formula, case, method, remark, result
"WF6(ads) on a-InGaZnO4, OH site density 6.9 /nm²", associative (non-dissociative) adsorption at 0.86 nm⁻², r2SCAN+rVV10, "one small patch, and a learned potential made the glass; the surface is metastable, as it has a lower form; a bond of the surface opens", "d_min(F_ads-In_surf) 2.20 Å; d_min(W_ads-O_surf) 1.78 Å; shortest O-H···F hydrogen bond length, from surface H to acceptor F 1.67 Å; largest adsorption-induced change in W-F bond length 0.222 Å"
HF adsorbed on bare InP(110), "coverage 0.68 per nm², intact", r2SCAN+rVV10, -, d_min(F_ads-In_surf) 2.48 Å; largest adsorption-induced change in F-H bond length 0.051 Å